Calculated properties

MgMnS2(010) surface (space group Cm, monoclinic), t_film = 3.6 Å by DFT-HSE06 (remark: not the ground state) -> magnetization M 1.25 Bohr magnetons per atom
PtCu2Al2, (001)-oriented film, t_film ≈ 13 Å, surface ∥ parent {110}_tet, Co replacing the outermost Cu by AM05 -> magnetization M 0.10 Bohr magnetons per atom
Bi2MnAlO6 (space group R3, rhombohedral) by HSEsol -> magnetization M 0.40 Bohr magnetons per atom
Co2InSb (space group P21), (100) surface, 4.9 Å film by DFT-PBEsol -> magnetization M 0.58 Bohr magnetons per atom
MoCrSiGe(001) surface (space group P2_1, monoclinic), t_film = 4.8 Å by DFT-PBE -> magnetization M 0.36 Bohr magnetons per atom
B27 FeB(001) surface, t_film = 4.0 Å by DFT-PBE -> magnetization M 1.00 Bohr magnetons per atom
CrNb2CN2 (space group Imm2, orthorhombic) by DFT (LDA) -> magnetization M 0.34 Bohr magnetons per atom
AlCu, (100)-oriented film, roughly 11 Å in thickness, outermost Al sites occupied by Ti by DFT (LDA) -> magnetization M 0.00 Bohr magnetons per atom
Co2B(101) surface (space group I4/mcm, tetragonal), t_film = 4.8 Å by DFT-PBEsol -> magnetization M 0.69 Bohr magnetons per atom
RuPt3Ni2 (space group C2/m, monoclinic) by DFT-PBEsol -> magnetization M 0.30 Bohr magnetons per atom
CoPd (space group P-6m2), (11-20) surface, 9.3 Å film by PBE+rVV10L -> magnetization M 1.11 Bohr magnetons per atom
FeCoB2, (010)-oriented film, film thickness ~8 Å, plane indexed on the ordered lattice, Ni replacing the outermost Fe atoms by DFT-PBEsol -> magnetization M 0.12 Bohr magnetons per atom
Fe2AsI (space group P4mm, tetragonal) by PBE+D3(BJ) -> magnetization M 1.15 Bohr magnetons per atom
CuCrS2(11-20) surface (space group R3m, rhombohedral), t_film = 6.9 Å by DFT (LDA) -> magnetization M 0.75 Bohr magnetons per atom
Heusler MnRh2Sn (space group Fm-3m) by DFT-r2SCAN -> magnetization M 1.26 Bohr magnetons per atom [measured: saturation moment per atom = 0.775 μB (L2_1)]
CoPtNi(11-20) surface (space group P3m1, trigonal), t_film = 5.2 Å by DFT-PBEsol -> magnetization M 0.98 Bohr magnetons per atom